perturbation theory (r2SCAN) run on orthorhombic Au3NbTe4 (space group Fmm2) finished: clamped-ion permittivity ε_∞ used for AMSET transport calculations = 12.7
perturbation theory (r2SCAN) run on monoclinic LaSc3Te6 (space group C2/m), temperature: 900, bands: hse06, carriers: electrons, doping: 19 finished: clamped-ion permittivity ε_∞ used for AMSET transport calculations = 9.1
perturbation theory (r2SCAN) run on Se3S (space group P3121), temperature: 600, bands: hse06, carriers: holes, doping: 19 finished: clamped-ion permittivity ε_∞ used for AMSET transport calculations = 8.7
perturbation theory (r2SCAN) run on tetragonal BaGe2As2 (space group P4_2mc), temperature: 300, bands: hse06, carriers: electrons, doping: 19 finished: clamped-ion permittivity ε_∞ used for AMSET transport calculations = 12.4